tetragonal Sr₂CoO₂Cl₂ in I4/mmm, tetragonal
functional: DFT-r2SCAN
antiferromagnetic-to-paramagnetic transition temperature: 170 K
magnetic ordering temperature in the mean-field approximation: 371 K
θCW: -315 K
bandwidth of spin-wave excitations: 72 meV
speed of the fastest magnons: 31 km s⁻¹
minimum magnon velocity v_min: 0.40 km s⁻¹

monoclinic MnH₂Cl₄ in C2/m, monoclinic
functional: r²SCAN+U+rVV10
antiferromagnetic-to-paramagnetic transition temperature: 6.2 K
magnetic ordering temperature in the mean-field approximation: 16 K
θCW: 12 K
bandwidth of spin-wave excitations: 3.4 meV
speed of the fastest magnons: 0.25 km s⁻¹
minimum magnon velocity v_min: 0.13 km s⁻¹

tetragonal W₂CoRh in P4/mmm, tetragonal
functional: DFT-r2SCAN
antiferromagnetic-to-paramagnetic transition temperature: 396 K
magnetic ordering temperature in the mean-field approximation: 697 K
θCW: -973 K
bandwidth of spin-wave excitations: 279 meV
speed of the fastest magnons: 91 km s⁻¹
minimum magnon velocity v_min: 71 km s⁻¹

Ba2La3Cr3Ti2O15 in Cmmm
functional: DFT-r2SCAN
antiferromagnetic-to-paramagnetic transition temperature: 207 K
magnetic ordering temperature in the mean-field approximation: 409 K
θCW: -454 K
bandwidth of spin-wave excitations: 86 meV
speed of the fastest magnons: 28 km s⁻¹
minimum magnon velocity v_min: 5.8 km s⁻¹